Computed values

crystal	system	theory	remark	result
clean α-Al$_{2}$O$_{3}$(0001) slab	surface Al atom (bonded to 3 O, and to I of the adsorbate; 0.6 Å above the adsorbate-free surface's top heavy atom; one of 2 alike) beside reacted SiH2I2 (split into SiH (on O), H (on Al) and 2 × I (on Al)), coverage = 0.73/nm2	HSE06 ΔSCF on r2SCAN+rVV10 geometries	its lab check passed, but had no case like this; its calibration, in a metal, may not carry over; other products may be lower	Al 2p3/2 core ionization energy (relative to the vacuum level of the surface with no adsorbate, calibrated using one experimental peak) 78.16 eV
RuAl(110) (clean surface)	surface Al atom (bonded to 6 Ru and 4 Al, and to Ru of the adsorbate; 0.3 Å below the adsorbate-free surface's top heavy atom) beside intact adsorbed (benzene)(1,3-cyclohexadiene)ruthenium, coverage = 1.00/nm2	PBEsol ΔSCF on r2SCAN+rVV10 geometries	its lab check passed, but had no case like this; partly dissociated, with a bond stretched by over 18%; its calibration, in a metal, may not carry over; at best metastable, as a reacted form is lower	binding energy of the Al 2p3/2 photoemission line (zero at the Fermi level, calibrated using one measured line) 71.54 eV